Q: What does HSE06 give for interstitial selenium in zinc(II) selenide (net spin 1 μB at charge +1 and 0 μB at charge 0) (remark: such energies were too low in their lab check)?
A: The vertical optical emission energy, conduction band to defect, charge +1 before capture is 1.66 eV, the vertical optical ionization energy, electron to the conduction band, initial charge state 0 is 2.32 eV, the classical (Franck-Condon) emission energy for radiative hole capture at charge 0 is 0.10 eV and the vertical optical ionization energy, hole to the valence band, initial charge state +1 is 0.76 eV.

Q: What does TASK on r2SCAN geometries give for crystalline InGaZnO4 (R3m) containing 7.7×10²⁰ cm⁻³ of substitutional Pb on 6.25% of the In positions (crystal with Ga and Zn in separate layers, periodic array of neutral dopants, at the undoped r2SCAN lattice, no spin-orbit coupling) (remark: not checked against measurements)?
A: The calculated mean energy of the minority-spin Pb s level in the gap (above the valence band edge) is 2.17 eV, the calculated bottom of the minority-spin Pb s level in the gap (above the valence band edge) is 1.96 eV, the calculated top of the minority-spin Pb s level in the gap (above the valence band edge) is 2.21 eV, the filling of the minority-spin Pb s level in the gap is 0.0 % and the share on Pb of the minority-spin Pb s level in the gap is 36 %.

Q: What does G0W0@ωB97X-D3(BJ)//ωB97X-D3(BJ) give for gaseous SiH2(NMe2) (name: (dimethylamido)dihydridosilicon) (remark: not checked against measurements)?
A: The vertical ionization energy from occupied level 13 (counted from the HOMO, degenerate levels as one) is 21.0 eV, the vertical ionization energy from occupied level 14 (counted from the HOMO, degenerate levels as one) is 23.4 eV and the vertical ionization energy from occupied level 15 (counted from the HOMO, degenerate levels as one) is 28.1 eV.

Q: What does PBEsol on HSE06 geometries give for a Si dangling bond (backed by three C) (charge -1; at the interface; nearest its centre are Si at 0.0 Å, C at 2.0 Å and C at 2.0 Å) in a stack of heterostructure of SiO2 on 4H-SiC with (1-100) substrate orientation (remark: atoms' shifts narrowly missed their lab check; one small model of the interface)?
A: The defect-induced ΔEB(Si 2p) (initial state, averaged over 2 atoms 3.3 Å from the defect center) is -0.61 eV, the average initial-state O 1s BE shift due to the defect for the 2 atoms in the lower-valued of 2 groups 3.3 Å from its center is -0.54 eV, the initial-state O 1s core-electron binding energy shift (ΔCEBE) induced by the defect on one atom lying 3.3 Å from its centre, the higher in value of 2 classes at that radius is -0.49 eV and the defect-induced O 1s BE shift in the initial-state approximation (one atom, 3.4 Å from the defect center) is -0.53 eV.

Task: estimate the DD-PBE0 on HSE06 geometries result for B on C's site next to O on C's site in C [Fd-3m] (charge 0, spin 1/2, about Cs symmetry).
Answer: integrated spin density summed over all B sites 0.00 electrons, integrated spin density summed over all C sites 0.90 electrons and integrated spin density summed over all O sites 0.09 electrons

Task: estimate the HSE06 result for a Ga dangling bond (backed by three N) with Ge in place of the Ga near the interface of HfO2 on GaN(0001) (0.7 Å into the GaN from interface 1, the Ga face, (0001), of GaN against HfO2) (remark: one site in one model; this method missed its lab check).
Answer: isotropic part of the 73Ge hyperfine tensor at the atom with the largest spin, charge state +1 -431.6 MHz

Q: What does LDA give for polar orthorhombic (Pca21) Hf0.5Zr0.5O2 with Ga on 12.5% of the cation sites and compensating vacancies on 3.12% of the O sites ((001) film at 0% biaxial strain, one quasi-random Hf14Zr14Ga4O62 cell) (remark: not checked against measurements)?
A: The calculated bandgap energy (counting any defect levels) is 3.80 eV.

Q: What does B3LYP-D4/C-PCM give for the intermediate in the aqueous cleavage of the Si-O bond of Si(OH)3-OGe(OH)3 (a cluster model of SiGe's oxide) by H2PO4⁻ (3 further explicit waters, etchant at 1 mol/L, associative path; at this point: adduct)?
A: The Si–O distance to the leaving group is 1.678 angstrom.

Task: estimate the LC-ωPBE-D3(BJ)/SMD//B3LYP-D4 result for the aqueous cleavage of the Si-O bond of Si-OH at a bridgehead of the cage Si(OSiH2O)3SiH (a cluster model of SiO2) by water (helped by H3PO4) (3 further explicit waters, etchant at 1 mol/L, associative path) (remark: this method missed its lab check).
Answer: free energy of the pre-reaction complex with respect to the isolated reactants at 25 °C 14.7 kJ mol⁻¹, Gibbs free energy change at 25 °C from the separated reactants to transition state 1 (Si-O bond-forming step) 69.9 kJ mol⁻¹, Gibbs free energy change for forming the intermediate adduct from the separated reactants at 25 °C 58.6 kJ mol⁻¹, ΔG‡ of TS2 (Si–O scission with 2 H transfers, 25 °C) measured from the separated reactants 72.9 kJ mol⁻¹ and ΔG of the product complex vs. separated reactants (25 °C) 27.0 kJ mol⁻¹

Q: What does r2SCAN on r2SCAN+rVV10 geometries give for an O atom (bonded to H and C, and to La of the surface; donating an H bond to O) of intact adsorbed iPrOH on pristine hexagonal La2O3(0001) (coverage 0.83 per nm²) (remark: a little less sure, as it converged slowly)?
A: The final-state Bader charge of O, including the core-hole charge is -0.75 e and the core-hole-induced increase in the adsorbate's Bader electron count (overestimates CT) is 0.17.

Task: estimate the r2SCAN + defect scattering theory result for the complex formed by carbon in an interstitial position and the titanium vacancy in pentatitanium trisilicide [P63/mcm] (vacancy on the 4d Ti site) (remark: not checked against measurements; only the initial slope, as a whole at.% may add far less; only metastable, as the same atoms are lower as a pair).
Answer: direction-averaged residual resistivity per atomic percent in the dilute limit 122 μΩ cm per at.%, residual resistivity increase per at.% of defects along [100], dilute limit 143 μΩ cm per at.% and Δρ0,c per at.% in the dilute limit 79.7 μΩ cm per at.%

Q: What does r2SCAN molecular dynamics give for a recoiling P atom in GaP [F-43m] (bonded to 4 Ga, 144-atom cell at 0 K, kicked about 3° off [111], 68° from pointing at a bonded neighbour, on a line that passes 2.0 Å from the Ga atom 4.0 Å ahead)?
A: The maximum excursion d_max of the primary knock-on atom (PKA) following a recoil of 14.3 eV is 6.91 angstrom.

Task: estimate the LAK on r2SCAN geometries result for an O atom (bonded to 4 In at 2.13 to 2.28 Å) (the higher in coupling of 2 such) in amorphous-phase In2O3 (defect-free, quenched sample 7) (remark: such values missed their lab check; a learned potential made the glass).
Answer: nuclear quadrupole coupling constant C_Q of ¹⁷O 1.29 MHz

Task: estimate the RPBE result for a dangling bond on a Si atom back-bonded to three Si, near the interface between SiO2 and Si-strained Si0.75Ge0.25(001) (0.8 Å into the Si0.75Ge0.25 from interface 2, total charge 0, reaction: Si• + H2 → Si-H + H) (remark: one path at one site in one model; an end point may not be fully relaxed; the same calculation in HSE06 missed its lab check).
Answer: asymptotic reaction energy (separated reactants to separated products) 1.41 eV

Task: estimate the r2SCAN+rVV10 result for the reaction As-As + HCl → As-Cl + H-As of one molecule with one As-As bond in vitreous As2Se3 (at one 2.52 Å bond picked as typical, with the attacked As bonded to 2 Se and 1 As, and the leaving As to 2 Se and 1 As at angles of 93° and 106° to the bond, with the molecule beside it, before it reacts) (remark: a learned potential made the glass).
Answer: Bader charge on the attacked As atom 0.33 e, AIM charge on the departing arsenic atom 0.30 e, net atomic charge of the molecule's Cl from Bader analysis -0.43 e and AIM charge on the hydrogen atom being transferred 0.32 e

Q: What does RPBE give for Ti at the W Σ3 (112) symmetric tilt GB with [1-10] tilt axis (bcc) (one solute atom per 0.74 nm²) (remark: only its sign in r2SCAN was checked against measurements)?
A: The Rice-Wang change in work of separation per solute atom, solute at its most stable site on either fracture surface (negative if embrittling) is -0.40 eV.